When CsCaPO4 in P21/m is calculated with r2SCAN shifted to the HSE06 gap, the refractive index at 589 nm (along b) is 1.62, the refractive index at 589 nm (at 35° from c) is 1.63 and the refractive index at 589 nm (at 17° from a) is 1.64.

When Ca3Zn2 in #71 is calculated with r²SCAN, the permittivity at 633 nm (ε1) is -12 and the permittivity at 633 nm (ε2) is 9.2.

We ran r²SCAN on NpO6Pa in #139 and found that its formation energy is -3.08 eV/atom.

When CsCl-type NdTl is calculated with r²SCAN, the elastic constant (C11) is 68.3 GPa, the elastic constant (C12) is 52.9 GPa and the elastic constant (C44) is 33.6 GPa.

When AgGaS4Si in #82 is calculated with r²SCAN, the electron mass (in the ab plane) is 0.28 m_e and the electron mass (along c) is 0.45 m_e.

When CoErSn in #62 is calculated with r²SCAN, the states at the Fermi level is 0.53 per eV per atom.

We ran r²SCAN on AuNi2Pt in #123 and found that its magnetic moment is 0.49 μB/atom.

When AsBMg2Pd6 in #2 is calculated with r²SCAN, the colour CIELAB (L*) is 79, the colour CIELAB (a*) is -2, the colour CIELAB (b*) is 6 and the colour CIELAB (C*) is 6.

When SrPdAl6 in P4/mmm is calculated with r²SCAN, the nearest neighbours (Pd–Al) is 2.58 Å, the nearest neighbours (Al–Al) is 2.59 Å and the nearest neighbours (Sr–Al) is 3.33 Å.

We ran r²SCAN on HfTa5Nb4 in P4/mmm and found that its unscreened plasma energy of free electrons is 6.56 eV, its least unscreened plasma energy over polarisations is 4.45 eV, its lowest plasmon is 13.59 eV, its plasmonic quality −ε1/ε2 at 633 nm is 0.47, its sunlight absorbed by an opaque piece is 32 % and its daylight through a 10 nm film is 36 %.

When AsBaBiRh in #129 is calculated with r2SCAN+rVV10, the quadrupole coupling size (As) is 21.2 MHz and the highest NQR line (As) is 10.6 MHz.

We ran r²SCAN on Cr4FeTa5 in #123 and found that its volume is 14.7 Å³/atom.

When GaHf3N in #63 is calculated with r²SCAN, the volume is 16.3 Å³/atom.

We ran r²SCAN on Al3GeSr2 in #166 and found that its reflectance (450 nm) is 55 %, its reflectance (550 nm) is 59 %, its reflectance (633 nm) is 65 % and its reflectance (650 nm) is 66 %.

We ran r²SCAN on Ga2LaPtRh in #129 and found that its mean Bader basin volume (La) is 21.1 Å³, its mean Bader basin volume (Rh) is 20.3 Å³, its mean Bader basin volume (Pt) is 25.7 Å³ and its mean Bader basin volume (Ga) is 14.3 Å³.

We ran r2SCAN+rVV10 on GeSiF6 in Fmmm and found that its mean Bader basin volume (Ge) is 16.0 Å³, its mean Bader basin volume (Si) is 2.3 Å³ and its mean Bader basin volume (F) is 14.8 Å³.

We ran r²SCAN on BiSb2Sc8 in #12 and found that its volume is 23.5 Å³/atom.

When Mn5Ti3O16 in Cm is calculated with r2SCAN+U, the elastic constant (C46) is 4.3 GPa.

When NiO6SnTa in #102 is calculated with r2SCAN+SOC, the spin magnetisation is 0.12 T.

When CaO4Sb2 in #12 is calculated with r2SCAN+rVV10 shifted to the HSE06 gap, the refractive index at long wavelengths is 2.07, the electronic permittivity is 4.30, the refractive index at 589 nm is 2.15, the birefringence at long wavelengths is 0.134, the birefringence at 589 nm is 0.160 and the Abbe number is 19.

When (NH4)2Mn(H2P2O7)2·2H2O in P-1 is calculated with r2SCAN+U+rVV10, the hole mass (along b) is 16 m_e.

When La3Al2VO9 in C2/m is calculated with r2SCAN+U, the nearest neighbours (Al–O) is 1.88 Å, the nearest neighbours (V–O) is 1.95 Å and the nearest neighbours (La–O) is 2.66 Å.

We ran r²SCAN on FGeLaRh in #129 and found that its resistivity times mean free path along worst axis is 242 ×10⁻¹⁶ Ω m².

We ran HSE06 on Pu2Se6Tl3V in #12 and found that its theoretical least direct gap is 0.89 eV.